Calculated properties

## In-Ga-O in the amorphous phase (In:Ga at. ratio 2:1), O atom (neighbours Ga at 1.85 Å (which has 4 O), In at 2.22 Å (6 O), In at 2.33 Å (6 O), In at 2.38 Å (6 O)), melt-quench model no. 7, without defects, 1 eV smearing, energy calibration from the experimental ZnO peak position
LAK with a full core hole on r2SCAN geometries results
remark: such values missed their lab check; a learned potential made the glass
X-ray absorption onset E_onset at the O K edge (0.25 Mb criterion): 531.95 eV
centroid energy of the O K-edge absorption spectrum between 528 and 548 eV: 538.07 eV
oxygen K-edge absorption peak energy (1st of 2 peaks): 534.1 eV
photon energy of O K-edge absorption peak 2 of 2: 537.1 eV

## zinc-blende InP, Sr_In, net charge -1 e
DFT (PBEsol) results
on-site IFC of Sr (isotropic): 6.9 eV/Å²